{"compound": "Hg₃PI₃", "space_group": "Pm", "method": "LDA", "computed largest Eg near the Fermi energy [eV]": 0.880, "computed occupied-unoccupied gap [eV]": 0.880}
{"compound": "Pt2Ni3B2", "space_group": "C2/m", "system": "(110) surface, 8.4 Å film", "method": "r²SCAN", "vacuum work function [eV]": 5.32}
{"compound": "MoGeSi", "space_group": "P4/nmm", "system": "(100) facet, 5.1 Å film", "method": "LDA", "density of states N(E) averaged over approximately EF ± 0.2 eV [states/eV per atom]": 0.734}
{"compound": "Mg3BN3", "space_group": "P4/mmm", "system": "Lu substituting for Mg (4-fold site), 1 in 12", "method": "r²SCAN", "energy of substitution [eV]": -0.88}